First-principles data

YTaO4 [P-4m2], at 4.5 GPa; DFT-PBE; hole effective mass mh* harmonically averaged over directions: 1.342 mₑ
rhombohedral BaPbS2 [R-3m], -3% strain along [11-20], no Poisson relaxation; DFT-PBEsol (remark: doubtful); hole effective mass mh* harmonically averaged over directions: 0.335 mₑ
orthorhombic SnGeSi2O8 [Imm2]; BLYP; hole effective mass mh* harmonically averaged over directions: 1.431 mₑ
trigonal SnPtS4 [P-3m1], under biaxial strain of +2% in the (0001) plane, other dimensions fixed; PBE+D3(BJ) (remark: doubtful); hole effective mass mh* harmonically averaged over directions: 1.472 mₑ